Calculated properties

We ran MACE-MPA-0 (machine-learned potential) on Y10BC (#10) (superlattice with a 1 + 1 repeat) and found that its bulk modulus is 45 GPa.